Computed values

The (13-1) facet of Sn2AgAs3 [#9] was studied in r2SCAN+rVV10, where its E_surf equals 0.69 J m⁻².